| Compound | Symmetry | System | Theory | Result |
|---|---|---|---|---|
| PbZrF6 | Cmme | - | DFT-PBEsol | absorption edge at α = 10 μm⁻¹ 5.537 eV; power reflection coefficient at 589 nm 8.482 %; refractive index at a wavelength of 589 nm 1.822; 589 nm extinction coefficient 0.000; refractive index at a wavelength of 193 nm 2.783 |
| ScAl2Ga2N5 | I-4m2 | - | DFT-PBEsol | electron band mass 0.54 mₑ |
| C3H6N6O5 | P2_1/c | at 1.5 GPa | HSE06+D3(BJ) | theoretical band gap Eg 3.27 eV |
| Pb2MoWO8 | I-4 | - | DFT-r2SCAN | harmonic average of the effective mass of holes over crystal directions 1.388 mₑ |